Computed values

Task: estimate the r2SCAN+rVV10 result for the (100) face of cesium metaarsenite (CsAsO2) (space group Pbcm).
Answer: ionization potential 5.84 eV

Q: What does r2SCAN+rVV10 give for the (100) surface of defect chalcopyrite HgAl2Se4 (space group I-4)?
A: The ionization potential is 6.22 eV.

Q: What does r2SCAN+rVV10 give for the (110) half-Heusler LiCdAs surface?
A: The ionization potential is 4.35 eV.

Q: What does vdW-DF3-opt2 give for the (100) surface of TlBiCl6 (space group C2/m)?
A: The ionization potential is 7.81 eV.